Computed values

Calculations on a neutral O vacancy in MnC6N6H8O2 [C2/m] (46-atom cell, from the pure elements) with optB88-vdW (remark: doubtful: it includes the strain energy of another functional's geometry) yield an energy of formation of 2.17 eV.
With WC, we obtain for the point defect Va(Nb)⁰ (4-fold site) in monoclinic Nb₂TiZnO₈ [P2, No. 3] (24-atom simulation cell, with respect to the elemental phases) (remark: doubtful: it includes the strain energy of another functional's geometry) an energy of formation of 16.48 eV.
With PET-OMat-S (machine-learned potential), we obtain for a neutral Cl vacancy in Cs2KRhCl6 [Fm-3m] (40-atom cell, from the pure elements) an energy of formation of 2.33 eV.
Calculations on the point defect Va(Al)⁰ (site 1 of 5) in monoclinic Al₇Ag₅ [Pm, No. 6] (24-atom cell, Al-rich growth conditions) with PBEsol yield an energy of formation of 0.74 eV.
Calculations on the point defect Coᵢ⁰ in rhombohedral PdCoO₃ [R-3, No. 148] (40-atom simulation cell, with respect to the elemental phases) with PBEsol yield an energy of formation of 1.64 eV.
Calculations on a neutral Ag-on-As antisite in SrCaAg2As2 [P-3m1] (24-atom cell, from the pure elements) with PBEsol (remark: doubtful) yield an energy of formation of 2.12 eV.
Calculations on the point defect Va(I)⁰ (site 1 of 4) in monoclinic CdI₃ [C2, No. 5] (32-atom cell, Cd-rich growth conditions) with SevenNet-0+D3(BJ) (machine-learned potential) (remark: doubtful: it relaxed to a cell whose proportions differ from the given one's by over 8%) yield an energy of formation of 0.66 eV.
With r2SCAN, we obtain for the point defect Va(Au)⁰ (next to 1 Au and 2 Ge) in orthorhombic Au₃Ba₂Ge [Pmm2, No. 25] (24-atom simulation cell, with respect to the elemental phases) an energy of formation of 1.24 eV.